Computed values

Task: estimate the r²SCAN result for Mo$_{20}$FeSi$_{42}$ in P2.
Answer: bulk modulus B$_{0}$ 217 GPa

Q: What does HSE give for dilead trioxide in R-3?
A: The calculated energy band gap is 3.26 eV.

Q: What does r²SCAN give for GeTa$_{2}$O$_{6}$ in Cc?
A: The ΔE$_{f}$ is -2.69 eV per atom.

Q: What does HSE give for a neutral O vacancy in Mg$_{4}$W$_{3}$TeO$_{16}$ in P2?
A: The vacancy-induced change in total magnetic moment is 0.00 μ_B.

Task: estimate the r2SCAN+rVV10 result for SnSb$_{2}$Te in R3m.
Answer: ΔE$_{f}$ -0.13 eV per atom

Q: What does G0W0 with spin-orbit coupling give for RbLiO in P4/nmm?
A: The calculated energy band gap is 4.12 eV.

Q: What does r²SCAN give for trigonal La₃NdNi₄ in P3m1?
A: The cell volume per atom is 25.7 A^3/atom.

Task: estimate the r2SCAN+rVV10, against HSE06's band edges result for interstitial H in AgZnAlTe$_{3}$ in Cm.
Answer: defect donor level below the conduction band edge 1.20 eV, acceptor level position above E$_{v}$ 0.36 eV, deepest defect level measured from the nearest band edge 0.36 eV and defect formation energy of interstitial hydrogen in the +1 charge state for E$_{F}$ at the top of the valence band 1.27 eV

Q: What does r2SCAN+U give for SrMg$_{6}$Al$_{6}$Ti$_{2}$O$_{20}$ in R-3?
A: The modulus of rigidity is 99 GPa and the modulus of elasticity is 249 GPa.

Q: What does band alignment in G0W0 (on r2SCAN's bands) give for a (001)-oriented surface of Y$_{3}$O$_{3}$(OH)Se in C2?
A: The ionisation energy of the most stable surface (G₀W₀) is 3.42 eV and the EA (G0W0) is -0.53 eV.

Q: What does r²SCAN give for Ta3V7O25 in P4/n?
A: The ρ$_{calc}$ is 4.87 g cm⁻³, the decomposition energy (negative if stable) is 33 meV/atom and the energy of cohesion is 6.30 eV per atom.

Q: What does r²SCAN give for a (20-1)-oriented surface of HfTi$_{2}$Ni$_{2}$ in C2/m (spin-unpolarized)?
A: The surface energy σ is 1.92 J m⁻².

Q: What does r2SCAN+U, scaled to measurement give for NaLiCd$_{2}$Al$_{2}$F$_{12}$ in I4$_{1}$/acd?
A: The Mn²⁺ emission energy (r2SCAN+U) is 2.36 eV.

Task: estimate the r2SCAN+U result for Ba$_{6}$Mo$_{5}$O$_{20}$(AsO$_{4}$) in P-1 (remark: the magnetic order is undecided).
Answer: maximum on-site magnetic moment 0.46 μ_B, magnetisation μ$_{0M}$ 0.02 T and energy of the lowest non-ferromagnetic order relative to the ferromagnetic state 0.0 meV per magnetic atom

Q: What does HSE give for diyttrium tritelluride in C2/m?
A: The calculated direct gap E$_{g}$^dir is 1.98 eV and the calculated electronic band gap E$_{g}$ with SOC included is 1.13 eV.

Task: estimate the r²SCAN result for LuHfTaN$_{4}$ in Pnma.
Answer: ρ$_{calc}$ 11.95 g cm⁻³, decomposition energy (negative if stable) 9 meV/atom and energy of cohesion 7.12 eV per atom

Q: What does the study of a defect (r2SCAN, against HSE06's band edges, with one trapped carrier's self-interaction removed) give for a Zn-for-Ga substitution in LiAgGa$_{2}$O$_{4}$ in P6$_{3}$/mmc?
A: The E$_{f}$(defect) at E$_{F}$ = (E$_{V}$ + E$_{C}$)/2 for the most favorable chemical potentials is 0.56 eV.

Q: What does r²SCAN give for Co$_{4}$Ni$_{5}$Ge in Cmmm?
A: The ΔE$_{f}$ is -0.07 eV per atom.

Q: What does r2SCAN+D4 give for BiGeSe$_{2}$I in P6$_{3}$mc?
A: The cell volume per atom is 29.8 A^3/atom.

Task: estimate the r²SCAN result for BaTiW29Al4Ge2B32 in P2/m.
Answer: ΔE$_{f}$ -0.39 eV per atom

Task: estimate the r²SCAN result for LiBaAl$_{3}$N$_{4}$ in P-1.
Answer: ρ$_{calc}$ 4.30 g cm⁻³, decomposition energy (negative if stable) 25 meV/atom and energy of cohesion 5.02 eV per atom

Task: estimate the r²SCAN result for a (010)-oriented surface of Cs$_{2}$Pt$_{3}$Ge$_{3}$ in Cmcm (remark: perhaps lowered by a distortion).
Answer: surface energy σ 0.21 J m⁻²

Q: What does rev-vdW-DF2 give for TiTaS$_{4}$ in Cc?
A: The interlayer slip barrier per unit area is 0.36 meV/Å² and the sliding energy barrier (higher value if there are two interlayer gaps) is 0.36 meV/Å².

Task: estimate the r2SCAN+D4 result for Pt$_{3}$Ag$_{2}$B in Cmcm.
Answer: magnetic moment per atom 0.00 Bohr magnetons per atom